First-principles data

r2SCAN run on RuSi (space group Pm-3m), Al migration by the vacancy mechanism, on Ru's site, paired with a vacancy of Ru, rich limits set by the pure elements or spontaneous vacancies, ignoring other compounds (remark: this method missed its lab check; may not be converged with the cell's size; an upper bound; diffusion in real samples may be far faster) finished: activation energy of diffusion with equilibrium vacancies (Ru-rich) = 4.62 eV, activation energy of diffusion with equilibrium vacancies (Si-rich) = 4.35 eV